According to PBEsol, tetragonal MoSi2(110) ∥ Ru(0001) coincidence interface with Al on an Si site (1.24 nm² of interface per solute atom, supercell with 7:19 surface cells, rotation angle 4.2°, in-plane strains in Ru of 1.6% and 1.3%) (remark: the same calculation in r2SCAN missed its lab check; an idealized interface, with no sites tried inside the Ru; the conductor would break within itself first) has a Rice-Wang change in the work of separation per solute atom (negative if embrittling) (solute on the MoSi2 fracture surface) of -0.15 eV.

At the RPBE level, Y at a Σ = 11 (332)[1-10] symmetric tilt GB in body-centred cubic Mo (one segregated atom for every 0.93 nm² of boundary) (remark: only its sign in r2SCAN was checked against measurements) shows a Rice-Wang change in the work of separation per solute atom (negative if embrittling) (solute left where the cleavage finds it) of -0.95 eV.

According to RPBE, N at the coincidence interface of Cu(111) with N-terminated wurtzite AlN(000-1) (one solute atom per 0.72 nm², matched at 13:9 surface cells, rotated by 13.9°, AlN strained by -2.2% and -2.2%) (remark: the same calculation in r2SCAN missed its lab check; an idealized interface, with no sites tried inside the AlN; the cell's two interfaces act on each other across the thin layer; the fracture surfaces are metastable; the conductor would break within itself first) has a Rice-Wang change in the work of separation per solute atom (negative if embrittling) (solute on the Cu fracture surface) of -0.26 eV.

At the r²SCAN level, Ni at the coincidence-site interface formed by joining Cu(111) to Ti(0001) (0.66 nm² of interface per solute atom, supercell with 4:3 surface cells, rotation angle 30°, in-plane strains in Ti of -0.6% and -0.6%) (remark: this method missed its lab check; an idealized interface, with no sites tried inside the Ti; the conductor would break within itself first) shows a Rice-Wang change in the work of separation per solute atom (negative if embrittling) (solute on the Ti fracture surface) of 0.48 eV and a change in the work of separation per area (solute on the Ti fracture surface) of 0.12 J/m².